Calculated properties

Compound & Case & Method & Remark & Result \\
\hline
bare Mo(110) & reaction [C2H5O]* + HfCl4 → Cl* + [C2H5O]HfCl3 at a full inhibitor layer of ethanol (bound by EtOH → C2H5O* + ½ H2; 5.9 per nm²), 1.54 nm² cell, gas at 10 Pa & transition-state theory on optB88-vdW//r2SCAN+rVV10 & not checked against measurements; from a constrained structure, not a true saddle; the top may be a constrained point on the way into the layer; with estimated vibrations & Arrhenius activation energy of the surface reaction starting from the adsorbed state at 250 °C 1.06 eV; log10 of the rate constant from the adsorbed state in s⁻¹ at 250 °C 2.3; log10 of the reverse rate constant in s⁻¹ at 250 °C -4.3; log10 of the reaction probability at 250 °C -9.7 \\
the reaction CH3CNCH3* → CH3NCCH2* + H* on Al3Sc(111) & - & non-spin-polarized r2SCAN+rVV10//rev-vdW-DF2 & the same calculation in rev-vdW-DF2 missed its lab check; these minima needn't be the lowest & ΔE‡_fwd relative to the local minimum adjoining the TS on the reactant side 0.885 eV; reverse barrier height measured from the first local minimum past the saddle point 0.772 eV \\
F on O's site in amorphous In-Ga-Zn oxide (In:Ga:Zn = 2:3:1) & at an O site originally bonded to Ga at 1.85 Å, Ga at 2.02 Å, In at 2.09 Å & HSE06 & a learned potential made the glass; not checked against measurements; one site in one model & E$_{c}$ − ε(+1/−1) -1.26 eV \\
vacuum-separated Hf$_{0.5}$Zr$_{0.5}$O$_{2}$ ($\bar{1}$01) slab containing 8 cation layers and constructed from the monoclinic structure (space group P21/c) & 2 H$_{2}$O adsorbed on each side of the slab per 35 Å² cell, alternating Hf and Zr cation planes & r2SCAN on r2SCAN+rVV10 geometries & not checked against measurements; sensitive to the arrangement of H & vacuum-level difference ΔE$_{vac}$ between the two sides (absolute value) 0.00 eV \\